When a Zn atom (bonded to 4 O at 1.88 to 2.13 Å) in amorphous InGaZnO4 (cooled at 270 K/ps) (defect-free, quenched sample 4) is calculated with r²SCAN with semicore states (remark: such values missed their lab check; a learned potential made the glass), the ⁶⁷Zn quadrupole coupling constant (C_Q) is -25.3 MHz. We ran HSE06 on r²SCAN geometries on a Zn atom (bonded to 4 O; 3.12 Å from the defect) at an O vacancy holding one H (charge -1; as H on metal; the missing O was bonded to 1 In and 3 Zn; nearest metals Zn at 2.0 Å, Zn at 2.1 Å, Zn at 2.4 Å, In at 2.5 Å and Zn at 3.1 Å) in amorphous oxide of In and Zn in the atomic ratio 1:3 (remark: such values missed their lab check; a learned potential made the glass; it may ionize in a larger cell; metals trap two of the electrons, and in HSE06 such forms are almost never as stable as charge +1; includes a lasting rearrangement of the glass; the sign means little, as η is near 1) and found that its ⁶⁷Zn quadrupole coupling constant (C_Q) is -17.4 MHz. When a Zn atom (bonded to 5 O; 3.72 Å from the defect) at interstitial H (charge -1; as H on metal; nearest metals Zn at 1.6 Å, Ga at 1.8 Å, Zn at 2.8 Å, Zn at 2.9 Å and Ga at 2.9 Å) in amorphous indium gallium zinc oxide with an atomic ratio of In:Ga:Zn = 1:3:2 is calculated with LAK on r²SCAN geometries (remark: such values missed their lab check; a learned potential made the glass; usually not the lowest form at this charge), the ⁶⁷Zn quadrupole coupling constant (C_Q) is -9.2 MHz.